- La₂Zn₃Ge₆ in Cmcm: r²SCAN Drude plasma frequency 2.39 eV, rms Fermi velocity ⟨v_F²⟩^(1/2) 4.20 ×10⁵ m/s, λ × ρ0 42.8 ×10⁻¹⁶ Ω m², minimum plasma energy ħω_p 1.35 eV, max. plasma freq. 2.84 eV, product of resistivity and electron mean free path along the most favourable axis 33.0 ×10⁻¹⁶ Ω m²
- Tl2CaGeCl6 in R-3: r²SCAN+rVV10 electron effective mass m* 1.10 m0
- CaNi₂Si₂ in P4/nmm: r²SCAN nearest-neighbour bond length d(Ni–Si) 2.31 Å, nearest-neighbour bond length d(Ca–Ni) 3.02 Å
- Rb₃BrCl₂ in Immm: r²SCAN+rVV10 DOS effective mass md* of the conduction band 0.41 m0, effective DOS Nc (T = 300 K) 6.6e+18 per cm³, energy offset of the second conduction band from the first 1.88 eV, hole effective mass 3.9 m0, hole DOS mass mdh 7.3 m0, effective density of states at the valence band edge at 300 K 4.9e+20 per cm³
- Zn₃Ta₁₄S₂₄ in P1: r²SCAN Drude plasma frequency 0.47 eV, rms Fermi velocity ⟨v_F²⟩^(1/2) 1.90 ×10⁵ m/s, λ × ρ0 494 ×10⁻¹⁶ Ω m², minimum plasma energy ħω_p 0.41 eV, max. plasma freq. 0.50 eV, product of resistivity and electron mean free path along the most favourable axis 432 ×10⁻¹⁶ Ω m²
- TiPd6Hg in P4/mmm: r²SCAN lightness (L*) 85, redness (a*) -1, b* value 1, C* 1
- VMn₂Co in P4/mmm: r²SCAN zz component of the V electric-field-gradient tensor in its principal axis system -0.38 ×10²¹ V/m², EFG asymmetry parameter η at the V site 0.00, magnitude of the V quadrupole coupling constant 0.477 MHz, V NQR frequency ν_NQR (highest line) 0.102 MHz, zz component of the Mn electric-field-gradient tensor in its principal axis system 0.96 ×10²¹ V/m², EFG asymmetry parameter η at the Mn site 0.00
- BaNi2In in P63/mmc: r²SCAN volume 23 A^3/atom
- Cs₃KAu₂H₆ in P3̄m1: r²SCAN+rVV10 shifted to the HSE06 gap n∞ 1.91, ε∞ 3.65, refractive index at a wavelength of 589 nm 2.00, double refraction at long wavelengths 0.096, birefringence Δn at 589 nm 0.124, Vd 12
- Hf₃Zr₃FeGa₂ in P6̄2m: r²SCAN Drude plasma frequency 3.06 eV, rms Fermi velocity ⟨v_F²⟩^(1/2) 2.50 ×10⁵ m/s, λ × ρ0 16.0 ×10⁻¹⁶ Ω m², minimum plasma energy ħω_p 1.69 eV, max. plasma freq. 4.73 eV, product of resistivity and electron mean free path along the most favourable axis 7.92 ×10⁻¹⁶ Ω m²
- PrRu₂Si₂ in I4/mmm: r²SCAN density of states at the Fermi level 0.41 per eV per atom
- EuAu in Pnma, recoil-free γ-ray resonance absorption by europium-151: r²SCAN δIS (Eu, rel. to EuF₃) -6.8 mm/s, quadrupole coupling eQV_zz at the Eu site 7.91 mm/s, zz component of the Eu electric-field-gradient tensor in its principal axis system 6.29 ×10²¹ V/m², EFG asymmetry parameter η at the Eu site 0.80